Simulation summary

Q: What does RPBE give for CdTe (F-43m) (in biaxial tension in (110), equal strains in the plane, free along its normal) (remark: not checked against measurements; in r2SCAN an instability sets in before the peak)?
A: The ideal biaxial strength (first peak of the true stress) is 4.40 GPa and the engineering biaxial strain at the peak stress is 14 %.